First-principles data

monoclinic IGZO (InGaZnO4) [P2/m], Pt_Ga, Ga and Zn ordered in rows, charge -1, atom: Zn with 5 O at 1.89 to 2.45 Å, 3.7 Å from the defect by PBEsol ΔSCF on r²SCAN geometries (remark: such values missed their lab check, which had only other elements) -> binding-energy shift of the Zn 2p photoemission peak from its position in the defect-free material -0.57 eV